DFT results

Compound & Case & Theory & Remark & lg(k$_{f}$/s⁻¹), ZPE-corrected, at 125 °C & lg(k$_{f}$/s⁻¹), ZPE-corrected, at 400 °C & Zero-point-corrected log10 of the reverse reaction rate in s⁻¹ at 125 °C & Zero-point-corrected log10 of the reverse reaction rate in s⁻¹ at 400 °C \\
\hline
regular Si-O bond near the interface of SiO2 on the polar faces of 4H-SiC & 1.7 Å into the amorphous SiO2 from interface 1, the Si face, (0001), of 4H-SiC against SiO2, total charge 0, reaction: Si-O + H2 → Si-H + H-O & HSE06 + transition-state theory with a kT/h prefactor & one path at one site in one model; not checked against measurements & -25.0 & -9.3 & -0.9 & 5.0 \\